DFT results

HISS predicts that interstitial H at the interface between SiO₂ and Si₀.₇₅Ge₀.₂₅(001) strained to the Si lattice (5.4 Å into the amorphous SiO2 from interface 1, bonded to 1 O at charge +1, bonded to 1 Si at charge -1) (remark: one site in one model; a metastable level in HSE06; the same calculation in HSE06 missed its lab check) has a transition level above valence band of Si0.75Ge0.25 (+1/0) of 0.96 eV.